[PBEsol on HSE06 geometries] AlN (aluminum nitride), nearest-neighbor Y(Al)–V(N) pair, charge -1, spin 1, about Cs symmetry, nucleus: N with 4 Al at 1.86 to 1.95 Å, 3.65 Å from the atom with the most spin, mean of 2 alike (remark: the ground state is unsure): ¹⁴N isotropic hyperfine coupling constant = 11.8 MHz, ¹⁴N anisotropic hyperfine constant b (A∥ = a + 2b) = 1.21 MHz, ¹⁴N quadrupole coupling constant e²qQ/h = 0.15 MHz, integrated spin magnetization in the atom's Voronoi volume = 0.059 electrons